Simulation summary

With r²SCAN+rVV10, we obtain for a surface Ru atom (bonded to 9 Ru, and to Se of the adsorbate; level with the adsorbate-free surface's top heavy atom) beside reacted H2Se (split into Se (on Ru) and 2 × H (on Ru)) on pristine Ru(0001) (coverage 0.99 per nm²) (remark: other products may be lower) a length of the shortest ruthenium–ruthenium bond of 2.58 Å, a longest Ru–Ru bond of 2.78 Å and a r(Ru_surf–Se_ads) of 2.43 Å.